Simulation summary

At the B3LYP-D4/C-PCM with 12 explicit outer waters level, aqueous [Sn(NH2OH)(H2O)4]²⁺ (roughly square pyramidal, singlet, ligand bound by 1 O on N, protonated at amine N; ligand, in any protonation state: hydroxylamine) shows a mean bond length from Sn to the ligand's O on N of 2.237 Å, an average Sn–OH₂ bond length of 2.536 Å, a number of H-bonds donated to outer-shell waters of 9 and a number of hydrogen bonds accepted from outer-sphere water molecules of 2.